| formula | symmetry | system | theory | mean in-plane stress, positive in tension [GPa] |
|---|---|---|---|---|
| alpha-Si₃N₄ | - | under biaxial strain of +1% in the (0001) plane, other dimensions fixed | DFT (PBE) | 5.209 |
| orthorhombic ytterbium silicide (YbSi) | Cmcm, No. 63 | +3% (100) biaxial strain | DFT (PBE) | 3.091 |
| trigonal Hg₂Sb₂Te₅ | P-3m1, No. 164 | +2% (0001) biaxial strain | PBE+D3(BJ) | 1.145 |
| In2AlGaO6 | R3 | -3% biaxial strain in the (0001) plane | DFT (PBE) | -13.10 |